First-principles data

crystal & symmetry & case & functional & remark & formation energy E$_{f}$ [eV] \\
\hline
rhombohedral MgY$_{2}$GeO$_{6}$ & No. 148 & neutral Mg vacancy defect, 40-atom cell, from the pure elements & r2SCAN & - & 9.39 \\
AgCu4F8 & C2/m & neutral Ag-on-Cu antisite (site 1 of 2), 26-atom cell, from the pure elements & LDA & doubtful: it includes the strain energy of another functional's geometry & 0.94 \\
monoclinic Ti$_{8}$C$_{2}$N$_{3}$ & No. 12 & neutral Ti vacancy defect (next to 1 C and 3 N), 26-atom cell, from the pure elements & r2SCAN & - & 4.08 \\
triclinic Ag$_{2}$MnCl$_{5}$ & No. 1 & neutral antisite Mn on the Ag sublattice (4-fold site), 32-atom cell, from the pure elements & r2SCAN & doubtful: it includes the strain energy of another functional's geometry & -2.72 \\
tetragonal ScRuGa$_{5}$ & No. 123 & neutral antisite Ga on the Sc sublattice, 28-atom cell, from the pure elements & HSE06 & doubtful: it includes the strain energy of another functional's geometry & 3.71 \\
Mo2S2SeTe & P3m1 & neutral S vacancy (site 2 of 2), 24-atom cell, from the pure elements & rev-vdW-DF2 & - & 3.60 \\
monoclinic SnGe$_{7}$Se$_{3}$Te$_{5}$ & No. 6 & neutral Ge vacancy defect (site 4 of 7), 32-atom cell, from the pure elements & PBEsol & - & 0.45 \\
triclinic HfZr$_{5}$C$_{5}$ & No. 2 & neutral N interstitial defect, 33-atom cell, from the pure elements & r²SCAN-L & doubtful: it includes the strain energy of another functional's geometry & -4.54 \\